Simulation summary

r2SCAN predicts that DyMgSn (space group I4/mmm) has an interband ε2 (3 eV) of 14 and an interband ε2 (5 eV) of 7.8.
r2SCAN+rVV10 predicts that C₈H₁₄CuN₄O₆ (space group P2₁) has a nearest neighbours (N–H) of 1.01 Å, a nearest neighbours (C–H) of 1.09 Å, a nearest neighbours (C–O) of 1.23 Å and a nearest neighbours (Cu–O) of 1.94 Å.
r2SCAN+rVV10 predicts that KCeSeS (space group R3m) has an energy above hull of 45 meV/atom, a cohesive energy of 4.80 eV/atom and a density of 4.03 g/cm³.
r2SCAN predicts that Y₂Au₃GaAl₄ (space group P-4m2) has a width of hyperbolic range of 0.00 eV and a mean interband ε2 from 800 to 2500 nm of 27.
r2SCAN+rVV10 predicts that La₂CuSb₄ (space group P-4m2) has a formation energy of -0.9 eV/atom.
r2SCAN gives SrRhAl₉ (space group P6₃/mmc) an interband ε2 (0.5 eV) of 53, an interband ε2 (0.75 eV) of 49, an interband ε2 (1 eV) of 50, an interband ε2 (1.25 eV) of 53, an interband ε2 (1.5 eV) of 40 and an interband ε2 (2 eV) of 33.
r2SCAN gives Heusler MgPd₂Sb an interband ε2 (3 eV) of 14 and an interband ε2 (5 eV) of 6.0.
r2SCAN gives Ce₃CuSnS₇ (space group P6₃) a distance to the next valence band of its spin of 0.00 eV and a distance to the valence top of the other spin of 0.95 eV.